Computed values

## ZrSSe/GaSe (top/bottom) heterobilayer, AbbA CbA, ZrSSe layer sequence S-Zr-Se from below, stacking notation starts at the bottom, capitals mark anions, common in-plane lattice imposed on the layers
r2SCAN+rVV10 results
remark: not checked against measurements
valence band edge vs. the vacuum level above the top surface (at 0.18 of the way along Γ→K): -6.070 eV
share of the VBM partial charge density in layer 1 from the bottom: 88 %
share of the VBM partial charge density in layer 2 from the bottom: 12 %
E_C(M) − E_vac,top: -5.220 eV
contribution of layer 1 from the bottom to the conduction band minimum: 1 %
contribution of layer 2 from the bottom to the conduction band minimum: 99 %

## HfSSe/GaSe (top/bottom) heterobilayer, AbbA CbA, HfSSe layer sequence Se-Hf-S from below, stacking notation starts at the bottom, capitals mark anions, common in-plane lattice imposed on the layers
LDA results
remark: not checked against measurements
E_VBM − E_vac (top side): -5.834 eV
CBM energy referenced to the top-surface vacuum level: -5.258 eV

## bilayer of GaSe-type GaInS2 (S-Ga-In-S from the bottom) on GaSe-type GaInS2 (S-In-Ga-S from the bottom) in AbbA BaaB stacking, stacking written from the bottom layer up, anion sites capitalized
HSE06 on r2SCAN+rVV10 geometries results
remark: not checked against measurements
valence band edge vs. the vacuum level above the top surface (at 0.14 of the way along Γ→K): -6.864 eV
share of the VBM partial charge density in layer 1 from the bottom: 50 %
share of the VBM partial charge density in layer 2 from the bottom: 50 %
E_C(Γ) − E_vac,top: -4.344 eV
contribution of layer 1 from the bottom to the conduction band minimum: 50 %
contribution of layer 2 from the bottom to the conduction band minimum: 50 %

## bilayer of GaSe-type GaInSe2 (Se-In-Ga-Se from the bottom) on GaSe-type GaInSe2 (Se-Ga-In-Se from the bottom) in AbbA BccB stacking, stacking written from the bottom layer up, anion sites capitalized
HSE06 on r2SCAN+rVV10 geometries results
remark: not checked against measurements
valence band edge vs. the vacuum level above the top surface (at 0.18 of the way along Γ→K): -5.973 eV
share of the VBM partial charge density in layer 1 from the bottom: 50 %
share of the VBM partial charge density in layer 2 from the bottom: 50 %
E_C(Γ) − E_vac,top: -4.043 eV
contribution of layer 1 from the bottom to the conduction band minimum: 50 %
contribution of layer 2 from the bottom to the conduction band minimum: 50 %